Computed values

Within MS1, Ni7PdCu4Sn4 (space group Pmmm) (remark: doubtful: it includes the strain energy of another functional's geometry) is found to have an energy of mixing from Pd2CuSn and Ni2CuSn in the Pmmm structure of 13.19 meV/atom.